We ran r²SCAN on migration of the Cl interstitial in tungsten monocarbide [P-6m2] (at rest Cl takes a site of C and pushes that atom out, at the highest saddle for diffusion in three dimensions, Cl next to 4 C and 4 W) and found that its shortest chlorine-carbon distance is 2.08 angstrom, its shortest chlorine-tungsten distance is 2.08 angstrom and its Cl offset from the nearest ideal C position is 1.64 angstrom.